DFT results

CrMnSr2O6 (P4/mmm, no. 123) / r2SCAN+U / volume magnetization μ0M 0.11 T / degree of spin polarisation at the Fermi energy -100 %
GaScCu2O4 (P-3m1, no. 164) / DFT (r2SCAN) / conduction-band effective mass 0.52 m₀
VNiTe (P-3m1, no. 164) / r2SCAN+rVV10 / DOS(EF) 0.74 per eV per atom
U2PaK2Se6 (C2/m, no. 12) / r2SCAN+rVV10 shifted to the HSE06 gap / refractive index along the b axis at 589 nm 1.88 / refractive index n at 7° from [100] (λ = 589 nm) 1.98 / refractive index n for 589 nm light polarised almost normal to the a–b plane 2.28
MoWMg2O6 (P1, no. 1) / r2SCAN+U / ∂Eg/∂p -2.8 meV/GPa / calculated derivative of the band gap with respect to ln V 0.52 eV / calculated dE_g^dir/d ln V 0.36 eV / fractional change in magnetic moment per fractional change in volume 0.20 / bulk modulus 183 GPa
LiClF (P-1, no. 2) / r2SCAN+rVV10 / conduction-band effective mass 5.60 m₀
Rb2AsF8 (C2/m, no. 12) / DFT (r2SCAN) / Rb 4p orbital occupancy per atom 6.0 / normalized first moment of the occupied Rb 4p projected density of states about the VBM -7.18 eV / As 4s orbital occupancy per atom 0.6 / normalized first moment of the occupied As 4s projected density of states about the VBM -9.83 eV / As 4p orbital occupancy per atom 0.9 / normalized first moment of the occupied As 4p projected density of states about the VBM -5.91 eV
Al3AuCa3 (C2/m, no. 12) / DFT (r2SCAN) / lightness in the CIE L*a*b* color space 81 / a* 0.00 / CIELAB b* (+ yellow, − blue) 9 / chroma C* 9